Computed values

formula & system & method & remark & result \\
\hline
Nb single atom + V_Se(top) + V_Se(bottom), same column, in free-standing 1H-MoSe2 monolayer & - & rev-vdW-DF2 on r2SCAN+rVV10 geometries & not checked against measurements; leaving the opening costs more & trans-sheet penetration energy barrier measured from the as-landed position 2.22 eV \\
the gas-phase ion-pair formation e⁻ + ZrCl4(CO) → ZrCl4⁻ + CO⁺ + e⁻ & - & r2SCAN-D4//ωB97X-D3(BJ) & not checked against measurements & thermochemical onset at 0 K 12.59 eV \\
reduced-density amorphous InGaZnO4 (ρ = 5.24 g cm⁻³) & O atom (bonded to 3 In; 3.61 Å from the defect) at interstitial H (charge -1; as a hydroxyl; nearest metals Zn at 2.4 Å, In at 2.7 Å, Zn at 2.8 Å, In at 2.9 Å and In at 2.9 Å) & DFT (r2SCAN) & such values missed their lab check; a learned potential made the glass; it may ionize in a larger cell; metals trap two of the electrons, and in HSE06 such forms are almost never as stable as charge +1 & ¹⁷O quadrupolar coupling constant C_Q 6.21 MHz; asymmetry parameter η of the electric field gradient tensor 0.21 \\
Cu(111) (clean surface) & reaction Hf(NMe2)4 → Hf(NMe2)3* + NMe2* (Hf(NMe2)4 = tetrakis(dimethylamido)hafnium) at a full inhibitor layer of diethyl sulfide (bound by Et2S → C4H9S* + ½ H2; 2.7 per nm²), less one molecule per cell,, at a gas pressure of 10 Pa, in a 1.48 nm² simulation cell & transition-state theory on optB88-vdW//r2SCAN+rVV10 & not checked against measurements; an unconfirmed saddle; the inhibitors move aside, over an unknown barrier; the product can fall back, so it assumes a further step that takes 1 s; with estimated vibrations & common logarithm of the net per-site reaction rate in s⁻¹ at 150 °C, competition from other reactions ignored -19.6; common logarithm of the net per-site reaction rate in s⁻¹ at 250 °C, competition from other reactions ignored -19.4; common logarithm of the net per-site reaction rate in s⁻¹ at 350 °C, competition from other reactions ignored -19.2 \\
the aqueous conversion of [Sc(SO4)(H2O)5]⁺ (pentagonal bipyramidal, singlet, ligand bound by 2 sulfuryl O) to [Sc(SO4)(H2O)6]⁺ (capped trigonal prismatic, singlet, ligand bound by 1 sulfuryl O) & balanced by liquid water; ligand, in any protonation state: sulfate & ωB97M-V/SMD//B3LYP-D4 with no outer waters & not checked against measurements & ΔG° at 25 °C 16.1 kJ mol⁻¹ \\
Si–O bond-breaking reaction of the HF2⁻ anion with the tin silicate cluster Si(OH)3-OSn(OH)3 in water & associative pathway, 3 additional explicit waters, etchant concentration 1 mol/L & r2SCAN-D4/SMD//B3LYP-D4 & this method missed its lab check; includes the metal's uptake of water; the metal may hold too few waters; forms with a further bridge, which can be much lower, were left out & Gibbs free energy of the reactant complex relative to the separated reactants at 25 °C -64.2 kJ mol⁻¹; first transition-state free energy referenced to the reactants at infinite separation (silicon–fluorine bond formation, 25 °C) -16.6 kJ mol⁻¹; G(first intermediate, adduct) − G(separated reactants) at 25 °C -31.5 kJ mol⁻¹; ΔG(IM2) relative to isolated reactants (adduct, T = 25 °C) -36.0 kJ mol⁻¹; free energy at 25 °C of the third activated complex (3 hydrogen transfers) with the separated reactants taken as zero -24.1 kJ mol⁻¹; free energy of adduct intermediate IM3 with respect to the isolated reactants at 25 °C -50.3 kJ mol⁻¹ \\
fluorosilicate glass (SiOF) with 7% F (modelled as Si36F8O68) & one Kr atom, at one cell's bottleneck, in a ring of 11 Si and 11 O atoms, centred 2.11 Å from the nearest atom of the undisturbed glass, closest contact Kr to O 2.88 Å & transition-state theory on r2SCAN+rVV10 & not checked against measurements; the glass is a bond-switching model; may hold only below about 10^5 Pa; uncertain by an order of magnitude or more; a real film may be far more permeable & log₁₀[P/(mol m⁻¹ s⁻¹ Pa⁻¹)] (that cell, dilute gas, 25 °C) -30.1 \\
amorphous multicomponent oxide with In, Ga and Zn cations in a mole ratio of 1:1:2 & Zn atom (bonded to 4 O; 3.69 Å from the defect) at interstitial H (charge -1; as a hydroxyl; nearest metals Ga at 2.4 Å, In at 2.7 Å, In at 2.8 Å, Zn at 3.0 Å and In at 3.0 Å) & LAK on r2SCAN geometries & such values missed their lab check; a learned potential made the glass; it may ionize in a larger cell; metals trap two of the electrons, and in HSE06 such forms are almost never as stable as charge +1; includes a lasting rearrangement of the glass & ⁶⁷Zn quadrupolar coupling constant C_Q 22.2 MHz \\